Calculated properties

NHN(a) → NH(a) + N(a) on the Ru(101̄1) facet was studied in RPBE//rev-vdW-DF2 (remark: not checked against measurements), where its reaction energy (each species adsorbed separately) equals -1.59 eV.
The reaction Hf(NMe2)4 → C8H23HfN4* + H* (by C-H scission; Hf(NMe2)4 = tetrakis(dimethylamido)hafnium) at a full inhibitor layer of pyridine (bound by pyridine → C5H4N* + ½ H2; 4.6 per nm²) on bare Mo(110) (1.54 nm² cell) was studied in rev-vdW-DF2//r²SCAN+rVV10 (remark: not checked against measurements; a product has no bond to the surface, and might desorb), where its reaction energy (from the separated reactants to the adsorbed products) equals 0.38 eV.